{"compound": "orthorhombic PbLuCuS3", "space_group": "Cmcm, no. 63", "method": "r2SCAN", "main component V_zz of the EFG tensor at Pb [×10²¹ V/m²]": 8.80, "EFG asymmetry parameter η at the Pb site": 0.86, "main component V_zz of the EFG tensor at Lu [×10²¹ V/m²]": 2.58, "EFG asymmetry parameter η at the Lu site": 0.60, "magnitude of the Lu quadrupole coupling constant [MHz]": 218, "highest zero-field quadrupole resonance frequency of the Lu nuclei [MHz]": 44.9}
{"compound": "monoclinic La3Ru2Cu4", "space_group": "C2/m, no. 12", "method": "r2SCAN", "main component V_zz of the EFG tensor at Ru [×10²¹ V/m²]": 3.53, "EFG asymmetry parameter η at the Ru site": 0.24, "magnitude of the Ru quadrupole coupling constant [MHz]": 39.3, "highest zero-field quadrupole resonance frequency of the Ru nuclei [MHz]": 11.7}
{"compound": "hexagonal Rb4K2SbAs", "space_group": "P-6m2, no. 187", "method": "r2SCAN+rVV10", "main component V_zz of the EFG tensor at Sb [×10²¹ V/m²]": 4.99, "EFG asymmetry parameter η at the Sb site": 0.00, "magnitude of the Sb quadrupole coupling constant [MHz]": 65.6, "highest zero-field quadrupole resonance frequency of the Sb nuclei [MHz]": 19.7, "main component V_zz of the EFG tensor at As [×10²¹ V/m²]": 0.30, "EFG asymmetry parameter η at the As site": 0.00}
{"compound": "tetragonal Zr5MnRu4", "space_group": "P4/mmm, no. 123", "method": "r2SCAN", "main component V_zz of the EFG tensor at Mn [×10²¹ V/m²]": 0.31, "EFG asymmetry parameter η at the Mn site": 0.00, "magnitude of the Mn quadrupole coupling constant [MHz]": 2.49, "highest zero-field quadrupole resonance frequency of the Mn nuclei [MHz]": 0.748}
{"compound": "K2Ba3I8", "space_group": "C2/m", "method": "r2SCAN+rVV10", "main component V_zz of the EFG tensor at K [×10²¹ V/m²]": -0.52, "EFG asymmetry parameter η at the K site": 0.92, "magnitude of the K quadrupole coupling constant [MHz]": 0.765, "highest zero-field quadrupole resonance frequency of the K nuclei [MHz]": 0.433}
{"compound": "monoclinic K3Sc2NpS6", "space_group": "C2/m, no. 12", "method": "r2SCAN", "main component V_zz of the EFG tensor at Sc [×10²¹ V/m²]": 0.50, "EFG asymmetry parameter η at the Sc site": 0.39, "magnitude of the Sc quadrupole coupling constant [MHz]": 2.64, "highest zero-field quadrupole resonance frequency of the Sc nuclei [MHz]": 0.556}
{"compound": "monoclinic C9H13Cl2NO2", "space_group": "P2_1, no. 4", "method": "r2SCAN+rVV10", "main component V_zz of the EFG tensor at N [×10²¹ V/m²]": -7.87, "EFG asymmetry parameter η at the N site": 0.12, "magnitude of the N quadrupole coupling constant [MHz]": 3.89, "highest zero-field quadrupole resonance frequency of the N nuclei [MHz]": 3.04}
{"compound": "Tl2MnBr5", "space_group": "Cm", "method": "r2SCAN+U+rVV10", "main component V_zz of the EFG tensor at Mn [×10²¹ V/m²]": -1.08, "EFG asymmetry parameter η at the Mn site": 0.02, "magnitude of the Mn quadrupole coupling constant [MHz]": 8.59, "highest zero-field quadrupole resonance frequency of the Mn nuclei [MHz]": 2.58}
{"compound": "orthorhombic ScMg2Ag", "space_group": "Cmcm, no. 63", "method": "r2SCAN", "main component V_zz of the EFG tensor at Sc [×10²¹ V/m²]": 2.48, "EFG asymmetry parameter η at the Sc site": 0.75, "magnitude of the Sc quadrupole coupling constant [MHz]": 13.2, "highest zero-field quadrupole resonance frequency of the Sc nuclei [MHz]": 2.66, "main component V_zz of the EFG tensor at Mg [×10²¹ V/m²]": -0.69, "EFG asymmetry parameter η at the Mg site": 0.29}
{"compound": "tetragonal V2CrIrN", "space_group": "P4/mmm, no. 123", "method": "r2SCAN", "main component V_zz of the EFG tensor at V [×10²¹ V/m²]": -6.25, "EFG asymmetry parameter η at the V site": 0.28, "magnitude of the V quadrupole coupling constant [MHz]": 7.86, "highest zero-field quadrupole resonance frequency of the V nuclei [MHz]": 1.67, "main component V_zz of the EFG tensor at Cr [×10²¹ V/m²]": -3.62, "EFG asymmetry parameter η at the Cr site": 0.43}
{"compound": "hexagonal Y3Se", "space_group": "P-6m2, no. 187", "method": "r2SCAN+rVV10", "main component V_zz of the EFG tensor at Se [×10²¹ V/m²]": 5.57, "EFG asymmetry parameter η at the Se site": 0.00}
{"compound": "BaHf4N6", "space_group": "Cmcm", "method": "r2SCAN", "main component V_zz of the EFG tensor at Ba [×10²¹ V/m²]": -14.5, "EFG asymmetry parameter η at the Ba site": 0.40, "magnitude of the Ba quadrupole coupling constant [MHz]": 83.0, "highest zero-field quadrupole resonance frequency of the Ba nuclei [MHz]": 42.6}
{"compound": "orthorhombic Zr2CuSi4", "space_group": "Cmcm, no. 63", "method": "r2SCAN", "main component V_zz of the EFG tensor at Cu [×10²¹ V/m²]": 1.10, "EFG asymmetry parameter η at the Cu site": 0.00, "magnitude of the Cu quadrupole coupling constant [MHz]": 5.86, "highest zero-field quadrupole resonance frequency of the Cu nuclei [MHz]": 2.93}
{"compound": "tetragonal CdBeS2", "space_group": "I-42d, no. 122", "method": "r2SCAN", "main component V_zz of the EFG tensor at S [×10²¹ V/m²]": 1.27, "EFG asymmetry parameter η at the S site": 0.66, "magnitude of the S quadrupole coupling constant [MHz]": 2.12, "highest zero-field quadrupole resonance frequency of the S nuclei [MHz]": 1.14}
{"compound": "tetragonal FeMoO4F", "space_group": "P4/nmm, no. 129", "method": "r2SCAN+U", "main component V_zz of the EFG tensor at Fe [×10²¹ V/m²]": 5.07, "EFG asymmetry parameter η at the Fe site": 0.00, "main component V_zz of the EFG tensor at Mo [×10²¹ V/m²]": 6.85, "EFG asymmetry parameter η at the Mo site": 0.01, "magnitude of the Mo quadrupole coupling constant [MHz]": 3.65, "highest zero-field quadrupole resonance frequency of the Mo nuclei [MHz]": 1.09}
{"compound": "rhombohedral AlCr3VSe8", "space_group": "R3m, no. 160", "method": "r2SCAN", "main component V_zz of the EFG tensor at Al [×10²¹ V/m²]": 0.04, "EFG asymmetry parameter η at the Al site": 0.00, "magnitude of the Al quadrupole coupling constant [MHz]": 0.147, "highest zero-field quadrupole resonance frequency of the Al nuclei [MHz]": 0.044, "main component V_zz of the EFG tensor at Cr [×10²¹ V/m²]": -0.95, "EFG asymmetry parameter η at the Cr site": 0.94}
{"compound": "rhombohedral LiBiP2Se6", "space_group": "R-3, no. 148", "method": "r2SCAN+rVV10", "main component V_zz of the EFG tensor at Li [×10²¹ V/m²]": -0.015, "EFG asymmetry parameter η at the Li site": 0.00, "magnitude of the Li quadrupole coupling constant [MHz]": 0.014, "highest zero-field quadrupole resonance frequency of the Li nuclei [MHz]": 0.007, "main component V_zz of the EFG tensor at Bi [×10²¹ V/m²]": 2.58, "EFG asymmetry parameter η at the Bi site": 0.00}
{"compound": "monoclinic Fr2ReF7", "space_group": "C2/c, no. 15", "method": "r2SCAN", "main component V_zz of the EFG tensor at Fr [×10²¹ V/m²]": 15.0, "EFG asymmetry parameter η at the Fr site": 0.52, "main component V_zz of the EFG tensor at Re [×10²¹ V/m²]": -21.7, "EFG asymmetry parameter η at the Re site": 0.38, "magnitude of the Re quadrupole coupling constant [MHz]": 1018, "highest zero-field quadrupole resonance frequency of the Re nuclei [MHz]": 297}
{"compound": "orthorhombic Na2CdRhF8", "space_group": "Cmmm, no. 65", "method": "r2SCAN", "main component V_zz of the EFG tensor at Rh [×10²¹ V/m²]": -21.4, "EFG asymmetry parameter η at the Rh site": 0.18}
{"compound": "MnPd2Ag", "space_group": "P4/mmm", "method": "r2SCAN", "main component V_zz of the EFG tensor at Mn [×10²¹ V/m²]": -0.83, "EFG asymmetry parameter η at the Mn site": 0.00, "magnitude of the Mn quadrupole coupling constant [MHz]": 6.62, "highest zero-field quadrupole resonance frequency of the Mn nuclei [MHz]": 1.99, "main component V_zz of the EFG tensor at Pd [×10²¹ V/m²]": 3.43, "EFG asymmetry parameter η at the Pd site": 0.00}
{"compound": "tetragonal LiMnVF6", "space_group": "P4_2nm, no. 102", "method": "r2SCAN+U", "main component V_zz of the EFG tensor at Li [×10²¹ V/m²]": -0.054, "EFG asymmetry parameter η at the Li site": 0.00, "magnitude of the Li quadrupole coupling constant [MHz]": 0.052, "highest zero-field quadrupole resonance frequency of the Li nuclei [MHz]": 0.026, "main component V_zz of the EFG tensor at Mn [×10²¹ V/m²]": 2.52, "EFG asymmetry parameter η at the Mn site": 0.27}
{"compound": "Pb2GaAlS5", "space_group": "Cmc21", "method": "r2SCAN", "main component V_zz of the EFG tensor at Ga [×10²¹ V/m²]": -4.70, "EFG asymmetry parameter η at the Ga site": 0.41, "magnitude of the Ga quadrupole coupling constant [MHz]": 19.4, "highest zero-field quadrupole resonance frequency of the Ga nuclei [MHz]": 9.99, "main component V_zz of the EFG tensor at Al [×10²¹ V/m²]": 0.36, "EFG asymmetry parameter η at the Al site": 0.47}
{"compound": "rhombohedral Li2PtP", "space_group": "R3m, no. 160", "method": "r2SCAN", "main component V_zz of the EFG tensor at P [×10²¹ V/m²]": -0.39, "EFG asymmetry parameter η at the P site": 0.00}
{"compound": "SrLaAgSeS2", "space_group": "Cmcm", "method": "r2SCAN+rVV10", "main component V_zz of the EFG tensor at La [×10²¹ V/m²]": 5.54, "EFG asymmetry parameter η at the La site": 0.61, "magnitude of the La quadrupole coupling constant [MHz]": 27.6, "highest zero-field quadrupole resonance frequency of the La nuclei [MHz]": 5.69, "main component V_zz of the EFG tensor at Se [×10²¹ V/m²]": -10.3, "EFG asymmetry parameter η at the Se site": 0.39}
{"compound": "orthorhombic SrGaH5", "space_group": "Pnma, no. 62", "method": "r2SCAN", "main component V_zz of the EFG tensor at Sr [×10²¹ V/m²]": 3.44, "EFG asymmetry parameter η at the Sr site": 0.54, "magnitude of the Sr quadrupole coupling constant [MHz]": 25.4, "highest zero-field quadrupole resonance frequency of the Sr nuclei [MHz]": 4.13, "main component V_zz of the EFG tensor at Ga [×10²¹ V/m²]": -0.97, "EFG asymmetry parameter η at the Ga site": 0.36}
{"compound": "Nb2FeSi2", "space_group": "Immm", "method": "r2SCAN", "main component V_zz of the EFG tensor at Si [×10²¹ V/m²]": 3.01, "EFG asymmetry parameter η at the Si site": 0.51}
{"compound": "hexagonal BaPd2Al9", "space_group": "P6/mmm, no. 191", "method": "r2SCAN", "main component V_zz of the EFG tensor at Pd [×10²¹ V/m²]": -3.62, "EFG asymmetry parameter η at the Pd site": 0.00, "magnitude of the Pd quadrupole coupling constant [MHz]": 57.8, "highest zero-field quadrupole resonance frequency of the Pd nuclei [MHz]": 17.4}
{"compound": "rhombohedral Sr3YCrO6", "space_group": "R-3c, no. 167", "method": "r2SCAN+U", "main component V_zz of the EFG tensor at Sr [×10²¹ V/m²]": 5.08, "EFG asymmetry parameter η at the Sr site": 0.55, "magnitude of the Sr quadrupole coupling constant [MHz]": 37.5, "highest zero-field quadrupole resonance frequency of the Sr nuclei [MHz]": 6.09, "main component V_zz of the EFG tensor at Y [×10²¹ V/m²]": -18.4, "EFG asymmetry parameter η at the Y site": 0.00}
{"compound": "hexagonal UFe3B2", "space_group": "P6/mmm, no. 191", "method": "r2SCAN", "main component V_zz of the EFG tensor at Fe [×10²¹ V/m²]": 3.66, "EFG asymmetry parameter η at the Fe site": 0.71, "main component V_zz of the EFG tensor at B [×10²¹ V/m²]": -0.39, "EFG asymmetry parameter η at the B site": 0.00, "magnitude of the B quadrupole coupling constant [MHz]": 0.378, "highest zero-field quadrupole resonance frequency of the B nuclei [MHz]": 0.189}
{"compound": "U2PH2Se", "space_group": "P-3m1", "method": "r2SCAN", "main component V_zz of the EFG tensor at P [×10²¹ V/m²]": -0.77, "EFG asymmetry parameter η at the P site": 0.00, "main component V_zz of the EFG tensor at H [×10²¹ V/m²]": -0.50, "EFG asymmetry parameter η at the H site": 0.00, "magnitude of the H quadrupole coupling constant [MHz]": 0.035, "highest zero-field quadrupole resonance frequency of the H nuclei [MHz]": 0.026}
{"compound": "Mg3Au4Zn2", "space_group": "C2/m", "method": "r2SCAN", "main component V_zz of the EFG tensor at Zn [×10²¹ V/m²]": 2.48, "EFG asymmetry parameter η at the Zn site": 0.22, "magnitude of the Zn quadrupole coupling constant [MHz]": 7.31, "highest zero-field quadrupole resonance frequency of the Zn nuclei [MHz]": 2.17}
{"compound": "orthorhombic NaYb(CO3)F2", "space_group": "Pnma, no. 62", "method": "r2SCAN", "main component V_zz of the EFG tensor at Na [×10²¹ V/m²]": -0.98, "EFG asymmetry parameter η at the Na site": 0.78, "magnitude of the Na quadrupole coupling constant [MHz]": 2.47, "highest zero-field quadrupole resonance frequency of the Na nuclei [MHz]": 1.36, "main component V_zz of the EFG tensor at C [×10²¹ V/m²]": 2.83, "EFG asymmetry parameter η at the C site": 0.11}